amorphous form of InGaZnO4, O atom (bonded to 3 Ga; 2.76 Å from the defect) at an O vacancy holding one H (charge -1; as H on metal; the missing O was bonded to 1 In and 2 Ga; nearest metals Ga at 1.5 Å, Zn at 1.6 Å, Zn at 2.3 Å, Ga at 2.5 Å and Ga at 3.0 Å) / LAK on r2SCAN geometries (remark: such values missed their lab check; a learned potential made the glass; metals trap two of the electrons, and in HSE06 such forms are almost never as stable as charge +1) / ¹⁷O C_Q: 4.70 MHz
gaseous MoCl(NCMe), name: (acetonitrile)chloromolybdenum / PBE0-D3(BJ)//ωB97X-D3(BJ) (remark: a ground state's spin is unsure) / electronic energy difference E(quartet) − E(sextet): 0.07 eV